Q: What does r²SCAN give for a Ga atom (bonded to 5 O; to 4 O without the defect; 3.07 Å from the defect) at an O vacancy holding one H (charge +1; as H on metal; the missing O was bonded to 1 In and 2 Ga; nearest metals Ga at 1.8 Å, In at 2.3 Å, Zn at 2.8 Å, Zn at 2.8 Å and Zn at 3.1 Å) in amorphous InGaZnO_x (In/Ga/Zn molar ratio 1/2/1) (remark: such values missed their lab check; a learned potential made the glass)?
A: The NQCC C_Q for Ga-71 is 18.5 MHz and the asymmetry parameter η of the electric field gradient tensor is 0.35.